Relaxed structures from a DFT study of a neutral B atom on Al's site in clean AlN(11-20)

They can include metastable forms and reference structures, such as a clean host or a free molecule. Learned potentials proposed many of the starting structures, and made any amorphous part.

A slab (Al63BH16N64), relaxed in r2SCAN+rVV10 with the first 32 atoms held:
144
Lattice="10.7519 0 0 0 9.9456 0 0 0 25" pbc="T T F"
H 1.041 1.994 6
H 6.417 1.994 6
H 4.335 4.48 6
H 9.71 4.48 6
H 1.041 6.966 6
H 6.417 6.966 6
H 4.335 9.453 6
H 9.71 9.453 6
H 4.064 2.213 6.469
H 9.44 2.213 6.469
H 1.312 4.699 6.469
H 6.688 4.699 6.469
H 4.064 7.186 6.469
H 9.44 7.186 6.469
H 1.312 9.672 6.469
H 6.688 9.672 6.469
Al 3.584 0 7.3
Al 8.96 0 7.3
N 3.584 1.898 7.3
N 8.96 1.898 7.3
Al 1.792 2.486 7.3
Al 7.168 2.486 7.3
N 1.792 4.385 7.3
N 7.168 4.385 7.3
Al 3.584 4.973 7.3
Al 8.96 4.973 7.3
N 3.584 6.871 7.3
N 8.96 6.871 7.3
Al 1.792 7.459 7.3
Al 7.168 7.459 7.3
N 1.792 9.357 7.3
N 7.168 9.357 7.3
Al 0.873 0.024 8.844
Al 6.249 0.024 8.843
Al 4.504 2.509 8.844
Al 9.879 2.51 8.845
Al 0.871 4.996 8.843
Al 6.248 4.995 8.843
Al 4.504 7.484 8.84
Al 9.88 7.483 8.842
N 0.911 1.912 8.867
N 6.288 1.913 8.867
N 4.465 4.397 8.862
N 9.84 4.398 8.867
N 0.91 6.885 8.864
N 6.286 6.884 8.862
N 4.466 9.372 8.866
N 9.841 9.372 8.866
Al 3.578 0.017 10.409
Al 8.954 0.017 10.41
N 3.591 1.914 10.393
N 8.968 1.915 10.395
Al 1.799 2.503 10.411
Al 7.175 2.503 10.411
N 1.783 4.401 10.392
N 7.162 4.399 10.391
Al 3.576 4.99 10.4
Al 8.953 4.989 10.41
N 3.589 6.887 10.383
N 8.967 6.887 10.389
Al 1.798 7.476 10.406
Al 7.176 7.477 10.401
N 1.786 9.374 10.393
N 7.162 9.375 10.392
N 4.475 4.399 11.943
Al 0.888 4.989 11.95
Al 6.269 4.986 11.948
N 6.275 6.885 11.943
Al 4.483 7.476 11.937
Al 9.859 7.475 11.947
Al 0.894 0.016 11.953
Al 6.271 0.018 11.951
N 0.901 1.914 11.962
N 6.277 1.915 11.963
Al 4.482 2.501 11.952
Al 9.859 2.502 11.954
N 9.849 4.4 11.963
N 0.897 6.886 11.954
N 4.478 9.374 11.958
N 9.854 9.373 11.959
Al 3.583 0.014 13.514
Al 8.965 0.016 13.516
N 3.584 1.909 13.508
N 8.968 1.913 13.511
Al 1.793 2.501 13.518
Al 7.174 2.497 13.52
N 1.779 4.399 13.507
N 7.17 4.394 13.505
Al 3.572 4.988 13.485
Al 8.959 4.987 13.522
N 3.579 6.888 13.482
N 8.963 6.887 13.5
Al 1.789 7.472 13.508
Al 7.172 7.478 13.488
N 1.79 9.372 13.509
N 7.171 9.377 13.504
N 4.466 4.388 15.007
Al 6.249 4.989 15.029
N 6.274 6.886 15.013
Al 4.483 7.484 15.018
Al 9.862 7.473 15.044
Al 0.899 0.019 15.057
Al 6.276 0.009 15.057
N 0.914 1.921 15.081
N 6.293 1.917 15.084
Al 4.489 2.491 15.05
Al 9.861 2.503 15.061
N 9.826 4.403 15.093
Al 0.886 4.981 15.062
N 0.901 6.884 15.06
N 4.474 9.385 15.069
N 9.851 9.378 15.073
N 8.951 1.91 16.63
N 1.829 4.382 16.636
Al 3.612 4.989 16.589
N 3.564 6.867 16.559
N 8.969 6.872 16.615
Al 7.183 7.409 16.605
Al 1.803 7.467 16.647
N 7.171 9.311 16.627
N 1.805 9.367 16.63
Al 8.941 0.001 16.668
N 3.618 1.906 16.67
Al 1.824 2.483 16.682
Al 7.174 2.517 16.694
N 7.071 4.447 16.689
Al 8.905 4.986 16.705
Al 3.599 9.928 16.696
B 6.049 5.139 17.646
Al 4.747 2.668 17.949
N 4.772 4.46 17.933
N 6.217 6.546 17.932
Al 4.646 7.432 17.941
Al 0.739 0.104 17.989
Al 6.121 0.071 17.98
Al 10.014 2.595 17.992
Al 0.743 5.082 17.971
Al 10.019 7.564 17.976
N 9.867 4.361 18.149
N 0.904 6.849 18.141
N 4.536 9.205 18.141
N 6.297 1.824 18.162
N 0.896 1.871 18.16
N 9.857 9.33 18.153

A slab (Al63BH16N64), relaxed in r2SCAN+rVV10 with the first 32 atoms held:
144
Lattice="10.7519 0 0 0 9.9456 0 0 0 25" pbc="T T F"
H 1.041 1.994 6
H 6.417 1.994 6
H 4.335 4.48 6
H 9.71 4.48 6
H 1.041 6.966 6
H 6.417 6.966 6
H 4.335 9.453 6
H 9.71 9.453 6
H 4.064 2.213 6.469
H 9.44 2.213 6.469
H 1.312 4.699 6.469
H 6.688 4.699 6.469
H 4.064 7.186 6.469
H 9.44 7.186 6.469
H 1.312 9.672 6.469
H 6.688 9.672 6.469
Al 3.584 0 7.3
Al 8.96 0 7.3
N 3.584 1.898 7.3
N 8.96 1.898 7.3
Al 1.792 2.486 7.3
Al 7.168 2.486 7.3
N 1.792 4.385 7.3
N 7.168 4.385 7.3
Al 3.584 4.973 7.3
Al 8.96 4.973 7.3
N 3.584 6.871 7.3
N 8.96 6.871 7.3
Al 1.792 7.459 7.3
Al 7.168 7.459 7.3
N 1.792 9.357 7.3
N 7.168 9.357 7.3
Al 0.873 0.024 8.843
Al 6.248 0.024 8.842
Al 4.504 2.51 8.845
Al 9.88 2.51 8.841
Al 0.873 4.996 8.843
Al 6.248 4.996 8.842
Al 4.503 7.483 8.844
Al 9.88 7.483 8.841
N 0.912 1.913 8.866
N 6.287 1.913 8.869
N 4.464 4.399 8.866
N 9.842 4.398 8.863
N 0.911 6.885 8.866
N 6.286 6.885 8.864
N 4.465 9.372 8.866
N 9.842 9.371 8.863
Al 3.577 0.017 10.409
Al 8.954 0.018 10.405
N 3.593 1.915 10.394
N 8.966 1.914 10.387
Al 1.801 2.504 10.409
Al 7.174 2.502 10.416
N 1.786 4.401 10.391
N 7.16 4.399 10.388
Al 3.577 4.99 10.409
Al 8.952 4.989 10.403
N 3.59 6.887 10.392
N 8.966 6.887 10.386
Al 1.8 7.476 10.409
Al 7.174 7.477 10.406
N 1.786 9.374 10.391
N 7.161 9.375 10.39
Al 6.267 0.014 11.947
Al 9.863 2.503 11.941
N 9.855 4.401 11.948
Al 0.895 4.988 11.949
Al 6.267 4.989 11.943
Al 9.861 7.475 11.942
N 9.856 9.372 11.95
Al 0.896 0.017 11.95
N 0.905 1.914 11.959
N 6.273 1.913 11.975
Al 4.482 2.503 11.955
N 4.474 4.401 11.96
N 0.902 6.888 11.959
N 6.273 6.887 11.952
Al 4.481 7.474 11.951
N 4.475 9.372 11.958
Al 3.586 0.012 13.515
Al 8.958 0.012 13.498
N 3.595 1.911 13.515
N 8.959 1.906 13.478
Al 1.789 2.5 13.521
Al 7.181 2.506 13.528
N 1.789 4.398 13.505
N 7.17 4.396 13.483
Al 3.579 4.987 13.516
Al 8.958 4.992 13.496
N 3.585 6.887 13.508
N 8.96 6.89 13.49
Al 1.794 7.476 13.515
Al 7.164 7.466 13.509
N 1.792 9.376 13.508
N 7.163 9.372 13.498
Al 6.283 0.044 15.04
Al 9.81 2.505 15.032
N 9.845 4.397 15.041
Al 6.265 4.93 15.036
Al 0.886 4.988 15.047
Al 9.857 7.471 15.038
Al 0.889 0.018 15.05
N 0.87 1.919 15.064
Al 4.501 2.502 15.057
N 4.455 4.399 15.072
N 6.279 6.841 15.051
N 0.906 6.892 15.067
Al 4.492 7.467 15.052
N 4.485 9.381 15.065
N 9.843 9.383 15.058
N 6.355 1.972 15.155
Al 8.898 0.042 16.616
N 3.559 1.897 16.61
N 8.734 1.967 16.561
B 7.171 2.512 16.57
N 7.161 4.18 16.57
N 1.778 4.396 16.631
Al 8.91 4.921 16.621
N 8.944 6.825 16.579
N 3.591 6.893 16.644
Al 7.184 7.434 16.62
N 7.174 9.31 16.559
N 1.791 9.363 16.635
Al 3.58 0.003 16.667
Al 1.765 2.497 16.662
Al 3.566 4.986 16.681
Al 1.797 7.463 16.676
N 6.404 1.954 17.815
Al 6.189 0.17 17.867
Al 4.713 2.602 17.861
Al 9.864 2.592 17.938
Al 6.152 4.99 17.938
Al 9.963 7.553 17.947
Al 0.676 0.102 17.953
Al 0.686 5.075 17.972
Al 4.703 7.579 17.974
N 0.757 1.873 18.081
N 4.494 4.337 18.147
N 9.8 4.361 18.136
N 0.85 6.846 18.142
N 6.301 6.766 18.095
N 9.793 9.328 18.102
N 4.574 9.369 18.136

A slab (Al63BH16N64), relaxed in r2SCAN+rVV10 with the first 32 atoms held:
144
Lattice="10.7519 0 0 0 9.9456 0 0 0 25" pbc="T T F"
H 1.041 1.994 6
H 6.417 1.994 6
H 4.335 4.48 6
H 9.71 4.48 6
H 1.041 6.966 6
H 6.417 6.966 6
H 4.335 9.453 6
H 9.71 9.453 6
H 4.064 2.213 6.469
H 9.44 2.213 6.469
H 1.312 4.699 6.469
H 6.688 4.699 6.469
H 4.064 7.186 6.469
H 9.44 7.186 6.469
H 1.312 9.672 6.469
H 6.688 9.672 6.469
Al 3.584 0 7.3
Al 8.96 0 7.3
N 3.584 1.898 7.3
N 8.96 1.898 7.3
Al 1.792 2.486 7.3
Al 7.168 2.486 7.3
N 1.792 4.385 7.3
N 7.168 4.385 7.3
Al 3.584 4.973 7.3
Al 8.96 4.973 7.3
N 3.584 6.871 7.3
N 8.96 6.871 7.3
Al 1.792 7.459 7.3
Al 7.168 7.459 7.3
N 1.792 9.357 7.3
N 7.168 9.357 7.3
Al 0.872 0.024 8.841
Al 6.249 0.025 8.843
Al 4.504 2.511 8.842
Al 9.879 2.51 8.841
Al 0.87 4.996 8.843
Al 4.506 7.482 8.84
Al 9.88 7.482 8.841
N 0.91 1.912 8.864
N 6.288 1.916 8.868
N 4.466 4.398 8.865
N 9.837 4.399 8.869
Al 6.251 4.993 8.856
N 0.91 6.884 8.863
N 6.288 6.882 8.865
N 4.467 9.371 8.863
N 9.842 9.371 8.862
Al 3.578 0.017 10.404
Al 8.955 0.017 10.403
N 3.59 1.913 10.388
N 8.968 1.913 10.386
Al 1.798 2.504 10.405
Al 7.178 2.503 10.413
N 1.78 4.401 10.392
N 7.161 4.401 10.424
Al 3.574 4.99 10.405
Al 8.952 4.991 10.415
N 3.589 6.887 10.385
N 8.967 6.887 10.387
Al 1.798 7.475 10.404
Al 7.176 7.475 10.405
N 1.786 9.373 10.387
N 7.163 9.374 10.389
Al 0.896 0.018 11.945
Al 4.488 2.498 11.941
Al 9.854 2.502 11.945
N 4.478 4.391 11.941
N 6.27 6.881 11.943
Al 4.485 7.479 11.937
Al 9.86 7.473 11.942
N 4.482 9.377 11.948
Al 6.276 0.01 11.952
N 0.899 1.918 11.955
N 6.284 1.919 11.964
N 9.834 4.4 11.973
Al 0.895 4.985 11.958
Al 6.253 4.992 11.988
N 0.9 6.883 11.953
N 9.855 9.374 11.95
Al 3.599 0.008 13.511
Al 8.946 0.009 13.497
N 3.603 1.918 13.506
N 8.938 1.919 13.486
Al 1.811 2.5 13.503
Al 7.148 2.537 13.529
N 1.837 4.398 13.501
Al 3.643 4.99 13.507
Al 8.921 4.99 13.531
N 3.592 6.879 13.483
N 8.965 6.879 13.489
Al 7.163 7.411 13.508
Al 1.806 7.473 13.498
N 7.164 9.32 13.496
N 1.804 9.372 13.49
N 7.065 4.466 13.652
Al 0.9 0.012 15.03
N 0.91 1.911 15.043
N 6.279 1.869 15.03
Al 4.536 2.538 15.024
Al 9.868 2.495 15.015
N 9.869 4.393 15.026
N 4.68 4.47 15.034
Al 0.908 4.991 15.019
B 6.272 5.02 15.001
N 6.282 6.676 15.03
N 0.916 6.891 15.047
Al 4.509 7.406 15.03
Al 9.873 7.478 15.019
N 4.491 9.32 15.047
N 9.856 9.377 15.037
Al 6.268 9.938 15.018
N 7.088 4.443 16.364
N 3.601 1.906 16.576
N 8.942 1.901 16.568
Al 1.815 2.491 16.631
Al 7.168 2.524 16.563
N 1.822 4.388 16.578
Al 3.614 4.98 16.623
Al 8.912 4.981 16.561
N 3.594 6.872 16.61
N 8.969 6.87 16.573
Al 7.181 7.408 16.603
Al 1.813 7.462 16.647
N 7.168 9.314 16.569
N 1.803 9.363 16.605
Al 3.591 9.943 16.63
Al 8.939 9.943 16.621
Al 6.107 5.075 17.836
Al 6.143 0.114 17.928
Al 4.656 2.586 17.945
Al 9.989 2.593 17.928
Al 0.714 5.069 17.919
Al 10.006 7.561 17.945
Al 0.732 0.115 17.951
Al 4.663 7.572 17.96
N 0.88 1.887 18.111
N 6.305 1.889 18.078
N 4.497 4.348 18.11
N 9.812 4.362 18.062
N 0.884 6.833 18.118
N 6.287 6.826 18.105
N 4.508 9.344 18.125
N 9.852 9.332 18.111

A slab (Al63BH16N64), relaxed in r2SCAN+rVV10 with the first 32 atoms held:
144
Lattice="10.7519 0 0 0 9.9456 0 0 0 25" pbc="T T F"
H 1.041 1.994 6
H 6.417 1.994 6
H 4.335 4.48 6
H 9.71 4.48 6
H 1.041 6.966 6
H 6.417 6.966 6
H 4.335 9.453 6
H 9.71 9.453 6
H 4.064 2.213 6.469
H 9.44 2.213 6.469
H 1.312 4.699 6.469
H 6.688 4.699 6.469
H 4.064 7.186 6.469
H 9.44 7.186 6.469
H 1.312 9.672 6.469
H 6.688 9.672 6.469
Al 3.584 0 7.3
Al 8.96 0 7.3
N 3.584 1.898 7.3
N 8.96 1.898 7.3
Al 1.792 2.486 7.3
Al 7.168 2.486 7.3
N 1.792 4.385 7.3
N 7.168 4.385 7.3
Al 3.584 4.973 7.3
Al 8.96 4.973 7.3
N 3.584 6.871 7.3
N 8.96 6.871 7.3
Al 1.792 7.459 7.3
Al 7.168 7.459 7.3
N 1.792 9.357 7.3
N 7.168 9.357 7.3
Al 0.873 0.025 8.84
Al 6.247 0.024 8.846
Al 4.505 2.511 8.847
Al 9.882 2.51 8.841
Al 0.873 4.996 8.84
Al 6.248 4.995 8.841
Al 4.504 7.483 8.839
Al 9.881 7.483 8.839
N 0.916 1.912 8.867
N 6.289 1.914 8.893
N 4.465 4.398 8.862
N 9.843 4.399 8.86
N 0.911 6.885 8.863
N 6.286 6.886 8.864
N 4.465 9.372 8.862
N 9.843 9.371 8.863
Al 3.584 0.018 10.405
Al 8.949 0.014 10.4
N 3.609 1.916 10.407
N 8.963 1.907 10.376
Al 1.797 2.501 10.416
Al 7.188 2.506 10.446
N 1.787 4.398 10.385
N 7.167 4.395 10.379
Al 3.577 4.989 10.402
Al 8.951 4.994 10.395
N 3.59 6.889 10.385
N 8.962 6.891 10.381
Al 1.798 7.479 10.402
Al 7.169 7.471 10.41
N 1.788 9.379 10.388
N 7.154 9.38 10.398
Al 0.879 0.017 11.938
Al 9.799 2.505 11.945
N 4.475 4.395 11.945
N 9.847 4.395 11.936
Al 6.277 4.927 11.948
Al 0.883 4.989 11.933
N 0.888 6.888 11.942
Al 4.498 7.471 11.935
Al 9.845 7.471 11.944
N 4.501 9.38 11.943
Al 6.29 0.053 11.968
N 0.855 1.915 11.954
Al 4.519 2.506 11.969
N 6.279 6.837 11.951
N 9.838 9.38 11.957
N 6.371 1.98 12.109
Al 3.582 0.013 13.485
Al 8.907 0.052 13.485
N 3.568 1.907 13.472
N 8.75 1.978 13.475
Al 1.778 2.505 13.484
B 7.16 2.53 13.479
N 7.164 4.191 13.475
N 1.786 4.402 13.479
Al 8.931 4.926 13.487
Al 3.576 4.993 13.487
N 8.941 6.837 13.479
N 3.582 6.891 13.479
Al 1.79 7.475 13.488
Al 7.168 7.455 13.485
N 7.166 9.33 13.473
N 1.792 9.371 13.478
N 6.381 1.985 14.837
Al 0.875 0.017 15.006
Al 6.291 0.054 14.968
N 0.857 1.918 15.012
Al 4.522 2.506 14.962
Al 9.798 2.505 14.996
N 4.469 4.397 15.028
N 9.839 4.397 15.039
Al 6.276 4.927 14.993
Al 0.878 4.99 15.015
N 6.285 6.838 15.017
N 0.893 6.892 15.034
Al 4.501 7.472 15.012
Al 9.846 7.471 15.006
N 4.497 9.386 15.028
N 9.83 9.383 15.014
N 3.592 1.906 16.532
Al 7.195 2.501 16.54
N 7.164 9.361 16.547
Al 3.573 0.01 16.608
Al 8.944 0.005 16.618
N 8.96 1.898 16.581
Al 1.798 2.494 16.594
N 1.789 4.391 16.577
N 7.171 4.389 16.578
Al 3.569 4.982 16.616
Al 8.947 4.984 16.629
N 3.584 6.88 16.577
N 8.959 6.88 16.585
Al 1.802 7.469 16.62
Al 7.175 7.457 16.604
N 1.79 9.367 16.572
Al 0.741 0.113 17.935
Al 6.108 0.104 17.9
Al 4.632 2.603 17.897
Al 10.019 2.598 17.93
Al 0.741 5.082 17.944
Al 6.111 5.084 17.929
Al 4.633 7.572 17.941
Al 10.015 7.571 17.943
N 6.259 1.872 18.003
N 0.904 1.88 18.095
N 4.477 4.365 18.105
N 9.858 4.364 18.115
N 0.898 6.851 18.112
N 6.268 6.853 18.1
N 4.474 9.34 18.106
N 9.858 9.339 18.106

A slab (Al63BH16N64), relaxed in r2SCAN+rVV10 with the first 32 atoms held:
144
Lattice="10.7519 0 0 0 9.9456 0 0 0 25" pbc="T T F"
H 1.041 1.994 6
H 6.417 1.994 6
H 4.335 4.48 6
H 9.71 4.48 6
H 1.041 6.966 6
H 6.417 6.966 6
H 4.335 9.453 6
H 9.71 9.453 6
H 4.064 2.213 6.469
H 9.44 2.213 6.469
H 1.312 4.699 6.469
H 6.688 4.699 6.469
H 4.064 7.186 6.469
H 9.44 7.186 6.469
H 1.312 9.672 6.469
H 6.688 9.672 6.469
Al 3.584 0 7.3
Al 8.96 0 7.3
N 3.584 1.898 7.3
N 8.96 1.898 7.3
Al 1.792 2.486 7.3
Al 7.168 2.486 7.3
N 1.792 4.385 7.3
N 7.168 4.385 7.3
Al 3.584 4.973 7.3
Al 8.96 4.973 7.3
N 3.584 6.871 7.3
N 8.96 6.871 7.3
Al 1.792 7.459 7.3
Al 7.168 7.459 7.3
N 1.792 9.357 7.3
N 7.168 9.357 7.3
Al 0.873 0.027 8.839
Al 6.256 0.021 8.847
Al 4.511 2.507 8.836
Al 9.873 2.51 8.842
Al 4.51 7.486 8.832
Al 9.881 7.481 8.838
N 0.909 1.918 8.865
N 6.299 1.922 8.874
N 4.474 4.389 8.85
N 9.819 4.399 8.882
Al 0.874 4.992 8.85
Al 6.242 4.995 8.875
N 0.91 6.88 8.861
N 6.285 6.875 8.853
N 4.473 9.375 8.858
N 9.843 9.372 8.862
Al 3.593 0.012 10.405
Al 8.94 0.012 10.396
N 3.608 1.921 10.393
N 8.945 1.92 10.379
Al 1.816 2.504 10.399
Al 7.157 2.54 10.43
N 1.832 4.401 10.388
Al 3.641 4.992 10.404
Al 8.919 4.993 10.432
N 3.599 6.881 10.37
N 8.97 6.881 10.38
Al 7.169 7.413 10.407
Al 1.812 7.475 10.393
N 7.159 9.323 10.386
N 1.799 9.374 10.376
N 7.069 4.465 10.547
Al 0.899 0.016 11.927
N 0.901 1.911 11.934
N 6.278 1.87 11.93
Al 4.537 2.539 11.924
Al 9.863 2.499 11.923
N 9.874 4.393 11.929
N 4.692 4.466 11.931
Al 0.91 4.991 11.923
B 6.276 5.02 11.922
N 6.279 6.676 11.93
N 0.906 6.888 11.935
Al 4.511 7.412 11.925
Al 9.868 7.479 11.924
N 4.5 9.322 11.935
N 9.859 9.376 11.934
Al 6.273 9.941 11.923
N 7.074 4.464 13.286
Al 7.151 2.537 13.434
Al 8.926 4.991 13.432
Al 3.599 0.01 13.47
Al 8.947 0.01 13.476
N 3.604 1.92 13.452
N 8.941 1.919 13.465
Al 1.811 2.502 13.473
N 1.837 4.4 13.454
Al 3.643 4.991 13.462
N 3.594 6.88 13.477
N 8.966 6.88 13.464
Al 7.165 7.413 13.458
Al 1.807 7.474 13.481
N 7.166 9.322 13.456
N 1.805 9.373 13.473
Al 6.254 4.992 14.939
Al 0.897 0.019 15.009
Al 6.276 0.01 14.992
N 0.908 1.922 15.021
N 6.291 1.922 14.998
Al 4.491 2.498 15.006
Al 9.859 2.502 14.997
N 4.474 4.395 15.027
N 9.832 4.403 14.988
Al 0.896 4.986 14.987
N 0.909 6.886 15.026
N 6.278 6.883 15.021
Al 4.489 7.479 15.013
Al 9.865 7.474 15.002
N 4.477 9.38 15.03
N 9.852 9.377 15.022
N 7.169 4.389 16.511
Al 3.576 0.006 16.623
Al 8.952 0.006 16.614
N 3.587 1.902 16.576
N 8.964 1.901 16.568
Al 1.805 2.494 16.617
Al 7.186 2.494 16.591
N 1.787 4.39 16.568
Al 3.571 4.981 16.611
Al 8.947 4.982 16.589
N 3.588 6.878 16.582
N 8.965 6.877 16.569
Al 1.806 7.466 16.622
Al 7.185 7.466 16.605
N 1.794 9.363 16.582
N 7.172 9.363 16.566
Al 0.737 0.111 17.941
Al 6.123 0.113 17.928
Al 4.645 2.599 17.93
Al 10.01 2.597 17.929
Al 0.731 5.083 17.927
Al 6.123 5.078 17.891
Al 4.649 7.565 17.941
Al 10.012 7.567 17.936
N 0.893 1.88 18.106
N 6.281 1.883 18.086
N 4.49 4.365 18.093
N 9.847 4.365 18.084
N 0.894 6.848 18.109
N 6.284 6.841 18.093
N 4.493 9.334 18.109
N 9.855 9.335 18.106
